Compound & Space group & Functional & E$_{f}$ [eV atom⁻¹] \\
\hline
CsLaIn2Br6 & R3 & HSE06 & -1.62 \\
HfTi2Al4 & I4/mmm & HSE06 & -0.44 \\
BeCd$_{2}$Zn$_{2}$S$_{5}$ & Imm2, #44 & PBEsol & -0.76 \\
Zn$_{2}$Ni$_{3}$In & R$\bar{3}$m, #166 & r²SCAN+rVV10 & 0.08 \\